Task: estimate the DFT-r2SCAN result for orthorhombic Ga2O3 (Cmc21).
Answer: electrons per atom (filled shells, Ga 4s) 0.5, band centre from the valence band top (filled shells, Ga 4s) -5.55 eV, electrons per atom (filled shells, Ga 4p) 0.7, band centre from the valence band top (filled shells, Ga 4p) -3.11 eV, electrons per atom (filled shells, O 2p) 5.0 and band centre from the valence band top (filled shells, O 2p) -2.16 eV

Q: What does DFT-r2SCAN give for orthorhombic Ca2InN (Cmcm)?
A: The quadrupole coupling size (N) is 0.846 MHz and the highest NQR line (N) is 0.797 MHz.

Task: estimate the DFT-r2SCAN result for orthorhombic Sc7Pd2TeSe (Imm2).
Answer: width of hyperbolic range 0.00 eV and mean interband ε2 from 800 to 2500 nm 29

Q: What does DFT-r2SCAN give for tetragonal Ti4Ni15Sb (P4/mmm)?
A: The mean Bader charge (Ti) is 1.46 e, the mean Bader charge (Ni) is -0.41 e and the mean Bader charge (Sb) is 0.28 e.

Q: What does DFT-r2SCAN give for MgZrCu4 (F-43m) (remark: metallic, and in good metals electrons carry most of the heat)?
A: The electronic thermal conductivity by Wiedemann Franz at 300 K is 30 W/(m K), the bulk over shear modulus is 2.09, the longitudinal sound speed is 5.42 km/s, the transverse sound speed is 2.93 km/s, the mean sound speed is 3.27 km/s, the Debye temperature is 401 K and the minimum lattice thermal conductivity is 1.1 W/(m K).

Task: estimate the r²SCAN+U result for triclinic SrV(PO4)2 (P-1).
Answer: mean Bader charge (Sr) 1.73 e, mean Bader charge (V) 2.22 e, mean Bader charge (P) 3.85 e and mean Bader charge (O) -1.46 e

Q: What does DFT-r2SCAN give for La2Ir2Si2C (C2/m)?
A: The states at Fermi level with spin-orbit coupling is 0.54 per eV per atom and the cohesive energy with spin-orbit coupling is 6.20 eV/atom.

Q: What does r²SCAN+rVV10 give for monoclinic TlCdGeBr5 (C2/c)?
A: The electrons per atom (filled shells, Tl 6s) is 2.0, the band centre from the valence band top (filled shells, Tl 6s) is -4.00 eV, the electrons per atom (filled shells, Tl 6p) is 0.8, the electrons per atom (filled shells, Cd 4d) is 10, the band centre from the valence band top (filled shells, Cd 4d) is -8.14 eV and the electrons per atom (filled shells, Ge 4s) is 2.0.

Task: estimate the DFT-r2SCAN result for PbBiSbO6 (P-31c).
Answer: theoretical least direct gap 2.19 eV and theoretical band gap with spin-orbit coupling 1.63 eV

Task: estimate the DFT-r2SCAN result for orthorhombic TaFeB2 (Pnma).
Answer: bulk modulus 275 GPa

Q: What does r²SCAN+rVV10 give for CsRbNaP (P-3m1)?
A: The distance to the next valence band is 0.00 eV.

Q: What does r²SCAN+rVV10 give for orthorhombic K2LiCaI5 (Cmc21)?
A: The theoretical least direct gap is 3.98 eV and the theoretical band gap with spin-orbit coupling is 3.66 eV.

Task: estimate the DFT-r2SCAN result for tetragonal Y2MgPd2 (P4/mbm).
Answer: mean Bader charge (Y) 1.62 e, mean Bader charge (Mg) 1.02 e and mean Bader charge (Pd) -2.13 e

Q: What does r²SCAN+U+rVV10 give for monoclinic Mn(H2PO4)2·2H2O (P21/c)?
A: The log moment slope with log volume is 0.01 and the hydrostatic bulk modulus is 42.5 GPa.

Q: What does DFT-r2SCAN give for LiV3Co4Sb4 (I-42m)?
A: The distance to the next valence band is 0.00 eV.

Task: estimate the DFT-r2SCAN result for orthorhombic Sc2CoNiAl (Imm2).
Answer: resistivity times mean free path along worst axis 25.8 ×10⁻¹⁶ Ω m²

Q: What does DFT-r2SCAN give for monoclinic Sr2AlSn3 (Cm)?
A: The states at Fermi level with spin-orbit coupling is 0.44 per eV per atom.

Q: What does r²SCAN+rVV10 give for orthorhombic Rb3GaBi2 (Ibam)?
A: The mean Bader basin volume (Rb) is 34.8 Å³, the mean Bader basin volume (Ga) is 22.3 Å³ and the mean Bader basin volume (Bi) is 62.2 Å³.

Task: estimate the DFT-r2SCAN result for Mg2Fe3Sn (R-3m).
Answer: resistivity times mean free path along worst axis 30.8 ×10⁻¹⁶ Ω m²

Task: estimate the DFT-r2SCAN result for orthorhombic Mn11Ge8 (Pnma).
Answer: bulk modulus 80 GPa

Task: estimate the r²SCAN+U result for orthorhombic SrMnO(BO3) (Pnma).
Answer: gap slope with pressure 0.9 meV/GPa, theoretical gap slope with log volume -0.10 eV, theoretical least direct gap slope with log volume -0.63 eV, log moment slope with log volume 0.15 and hydrostatic bulk modulus 112 GPa

Task: estimate the DFT-r2SCAN result for orthorhombic V12MnGe3 (Pmmm).
Answer: bulk modulus 179 GPa

Task: estimate the DFT-r2SCAN result for monoclinic Ni5Zn (C2/m).
Answer: mean Bader basin volume (Ni) 10.9 Å³ and mean Bader basin volume (Zn) 10.6 Å³

Q: What does DFT-r2SCAN give for tetragonal Ta2CrB2 (P4/mbm)?
A: The states at the Fermi level is 0.27 per eV per atom.

Q: What does DFT-r2SCAN give for monoclinic BaLa3Au4 (Pm)?
A: The energy of formation is -0.84 eV per atom.

Task: estimate the DFT-r2SCAN result for Ta4NiB (P4/mcc).
Answer: bulk modulus 243 GPa

Task: estimate the DFT-r2SCAN result for orthorhombic SrIr2B2 (Fddd).
Answer: mean Bader basin volume (Sr) 16.8 Å³, mean Bader basin volume (Ir) 20.8 Å³ and mean Bader basin volume (B) 9.1 Å³

Q: What does DFT-r2SCAN give for monoclinic Y2Ni2Cu (C2/c)?
A: The field gradient Vzz (Y) is 5.75 ×10²¹ V/m², the field gradient's asymmetry (Y) is 0.36, the field gradient Vzz (Ni) is 4.86 ×10²¹ V/m², the field gradient's asymmetry (Ni) is 0.43, the quadrupole coupling size (Ni) is 19.0 MHz and the highest NQR line (Ni) is 9.81 MHz.

Task: estimate the r²SCAN+rVV10 result for orthorhombic Rb2PtSe2 (Immm).
Answer: elastic constant (C11) 108 GPa, elastic constant (C12) 24.8 GPa, elastic constant (C13) 16.4 GPa, elastic constant (C22) 47.6 GPa, elastic constant (C23) 19.3 GPa and elastic constant (C33) 54.2 GPa

Task: estimate the DFT-r2SCAN result for Sc3RhZn (Cmcm).
Answer: nearest neighbours (Sc–Rh) 2.80 Å and nearest neighbours (Sc–Zn) 2.81 Å

Task: estimate the DFT-r2SCAN result for monoclinic BaAgNbSe4 (P21/m).
Answer: r2SCAN gap without the coupling 1.60 eV

Task: estimate the DFT-r2SCAN result for hexagonal TiTaGeC (P63mc).
Answer: permittivity at 633 nm (ε1) 1.4 and permittivity at 633 nm (ε2) 16